formula & symmetry & theory & result \\
\hline
RhV$_3$ & No. 63 & DFT-r2SCAN & mean net atomic charge of V from Bader analysis 0.53 e; mean net atomic charge of Rh from Bader analysis -1.60 e \\
YbPdF6 & R-3 & DFT-r2SCAN & effective mass of holes in the a–b plane 3.6 m_0; c-axis hole effective mass 2.8 m_0 \\